CrV2NbN4 (space group R3m) by OFR2 (remark: doubtful: it includes the strain energy of another functional's geometry) => formation energy -1.08 eV/atom